Within rev-vdW-DF2, Al(C2H5)2Cl adsorbed on the Al/Rh termination of RhAl(110) (remark: this method missed its lab check on binding energies) is found to have a ΔG_ads (harmonic approximation, 300 °C, 10 Pa) of -0.08 eV and a ΔG_ads (harmonic approximation, 400 °C, 10 Pa) of 0.20 eV.
Within r2SCAN+rVV10//rev-vdW-DF2, Al(CH3CH(CH2)CH3)2Cp adsorbed on Ni2Al3(10-11) with Al termination (remark: the same calculation in rev-vdW-DF2 missed its lab check on binding energies; an adsorbate's ring lies on the surface, and has nearly left its metal) is found to have a ΔG_ads (harmonic approximation, 200 °C, 10 Pa) of -0.65 eV, a ΔG_ads (harmonic approximation, 300 °C, 10 Pa) of -0.33 eV and a ΔG_ads (harmonic approximation, 400 °C, 10 Pa) of -0.01 eV.
cyclo[C(CH2CH3)CH2CH2CH2CH]/NiAl(100) adsorption system (Al-terminated surface) was studied in optB88-vdW//rev-vdW-DF2 (remark: the same calculation in rev-vdW-DF2 missed its lab check on binding energies), where its ΔG_ads (harmonic approximation, 200 °C, 10 Pa) equals -0.46 eV, its ΔG_ads (harmonic approximation, 300 °C, 10 Pa) equals -0.17 eV and its ΔG_ads (harmonic approximation, 400 °C, 10 Pa) equals 0.11 eV.
RhCl3 on Rh(100) was studied in RPBE//rev-vdW-DF2 (remark: the same calculation in rev-vdW-DF2 missed its lab check on binding energies; a pose with a barely broken bond is lower; some starts fell apart, so it may be short-lived), where its ΔG_ads (harmonic approximation, 200 °C, 10 Pa) equals -2.03 eV, its ΔG_ads (harmonic approximation, 300 °C, 10 Pa) equals -1.73 eV and its ΔG_ads (harmonic approximation, 400 °C, 10 Pa) equals -1.44 eV.
Within rev-vdW-DF2, MoOBr4* on Si-terminated Mo5Si3(110) (remark: this method missed its lab check on binding energies) is found to have a ΔG_ads (harmonic approximation, 200 °C, 10 Pa) of -2.39 eV, a ΔG_ads (harmonic approximation, 300 °C, 10 Pa) of -2.10 eV and a ΔG_ads (harmonic approximation, 400 °C, 10 Pa) of -1.81 eV.
AlHF2 on Pt(111) was studied in optB88-vdW//rev-vdW-DF2 (remark: the same calculation in rev-vdW-DF2 missed its lab check on binding energies), where its ΔG_ads (harmonic approximation, 200 °C, 10 Pa) equals 0.19 eV, its ΔG_ads (harmonic approximation, 300 °C, 10 Pa) equals 0.42 eV and its ΔG_ads (harmonic approximation, 400 °C, 10 Pa) equals 0.65 eV.
SiH3OC(CH3)(CHC(CH3)(O)) adsorbed on Ir(100) was studied in optB88-vdW//rev-vdW-DF2 (remark: the same calculation in rev-vdW-DF2 missed its lab check on binding energies; a lower, chelated state may have been missed), where its ΔG_ads (harmonic approximation, 200 °C, 10 Pa) equals -0.59 eV, its ΔG_ads (harmonic approximation, 300 °C, 10 Pa) equals -0.28 eV and its ΔG_ads (harmonic approximation, 400 °C, 10 Pa) equals 0.03 eV.